{"compound": "surface reaction CH₃NC(CH₂)NCH₂* → CH₃NC(CH₂)N* + CH₂* on θ-phase CuAl₂(101) (Al/Cu termination)", "method": "rev-vdW-DF2", "breaking C-N bond distance at the TS [angstrom]": 2.14, "rigid-slab imaginary frequency at the first-order saddle point, given as a positive number [1/cm]": 372, "net charge on the adsorbate at the saddle point (Bader partitioning) [e]": -2.52, "ZPE correction to E_a,fwd [eV]": -0.10}